Calculations on Ge$_{2}$N$_{2}$S [Cmc2$_{1}$] with DFT-PBEsol yield a calculated bandgap energy of 2.37 eV.
Calculations on a neutral P vacancy (site 3 of 3) in La6P5S [C2/m] (36-atom cell, from the pure elements) with hybrid DFT (HSE06) (remark: doubtful: it includes the strain energy of another functional's geometry) yield a formation energy of 3.75 eV.
Calculations on a neutral Se-on-Sn antisite in Pb2SnSeTe2 [P3m1] (24-atom cell) with DFT (r2SCAN) yield a net spin magnetisation per cell of 2 μ_B.
Calculations on a neutral vacancy on the oxygen sublattice (site 2 of 2) in Y$_{3}$LaO$_{6}$ [R3] (30-atom cell, from the pure elements) with MACE-MPA-0 (machine-learned potential) yield a formation energy of 6.46 eV.
With GAM, we obtain for a neutral Ag vacancy (site 4 of 4) in Ag7Cu [P-1] (24-atom cell, Cu-rich) (remark: doubtful: it includes the strain energy of another functional's geometry) a formation energy of 0.76 eV.
With hybrid DFT (HSE06), we obtain for a neutral Se vacancy in Cd2Zn2S3Se [Amm2] (32-atom cell) a calculated largest spacing between adjacent energy levels near the Fermi level of 2.091 eV and a calculated occupied-unoccupied gap of 2.091 eV.
Calculations on ZnCd$_{3}$S$_{3}$Te [Cm] with hybrid DFT (HSE06) yield a ΔH$_{f}$ of -0.72 eV per atom.
Calculations on a neutral interstitial hydrogen atom in CuAgRb$_{2}$Br$_{4}$Cl$_{2}$ [I4/mmm] (40-atom cell, from the pure elements) with DFT (r2SCAN) (remark: doubtful) yield a formation energy of 0.24 eV.
With hybrid DFT (HSE06), we obtain for a carbon dopant on a nitrogen site (next to 1 Ga, 2 Ge and 1 Zn) in Ga$_{2}$Zn$_{3}$Ge$_{3}$N$_{8}$ [P-4] (1 in 16) (remark: doubtful: it includes the strain energy of another functional's geometry) a substitution energy of 3.05 eV.
With PBEsol+DMFT, we obtain for the Co$_{2}$SrSb$_{2}$ (101) surface [I4/mmm] (4.0 Å film) a largest lasting magnetic moment of any d shell in the paramagnetic regime of 0.989 μ_B, an instantaneous d-shell moment (maximum over sites) of 1.617 μ_B and a quasiparticle mass enhancement 1/Z of 3.081.
Calculations on the (100) surface of HfNi2Si2 [P4/nmm] (5.5 Å film) with PET-OMat-S (machine-learned potential) yield a specific surface energy of 1.94 J/m2.
With DFT (r2SCAN), we obtain for the L12 Rh$_{3}$Ta (111) surface (4.4 Å film) a WF of 4.88 eV.